Crystal	Symmetry	System	Functional	Volume [Å3/atom]
rhombohedral CdGa₄Sb₄Se	R3m	-0.8% (0001) biaxial strain	N12	28.3
triclinic C₂₀H₁₆Cl₄Cu₄P₄	P-1	-	r2SCAN+D3(BJ)	12.3
hexagonal YScCSe	P6₃mc	-	r2SCAN+rVV10+SOC	18.2
tetragonal Pd₅AuBi	P4/mmm	-	SCAN	17.5